compound, space group, system, theory, remark, calculated band gap [eV], experimental value
monoclinic SnMgO2, "Pm, no. 6", -, mBJ, -, 2.36, -
LiCa2LaTi4O12, I4/mmm, at 4 GPa, B3LYP, -, 3.80, -
trigonal WNb6C2As5, "P3m1, no. 156", -, DFT-PBEsol, -, 0.00, -
rhombohedral PbSnGe2, "R3m, no. 160", "+1% uniaxial strain along [0001], other dimensions held", RPBE, -, 0.00, -
tetragonal BiInO2, "P4mm, no. 99", -, DFT (r2SCAN), -, 0.25, -
Nb2NAsO, P2/m, at 6 GPa, TPSS, -, 0.00, -
Al3As2Sb, Imm2, -, GW (G0W0 from PBEsol), -, 1.63, -
monoclinic IrLi2O3, "C2/m, no. 12", -, HSE06@PBE, -, 1.68, -
tetragonal Zr3Sr2BaO9, "P4/mmm, no. 123", -, DFT (r2SCAN), -, 3.79, -
monoclinic ScYSi2O7, "C2, no. 5", -, rSCAN, -, 5.32, -
trigonal Te, -, +2% uniaxial strain along [1-100], DFT (LDA), doubtful: the gap is so narrow that the bands may be crossed or inverted, 0.04, unstrained Te (P3121): band gap 0.34 eV (bulk)
orthorhombic TaScO4, "Cmmm, no. 65", -, GW (G0W0 from PBE), -, 4.04, -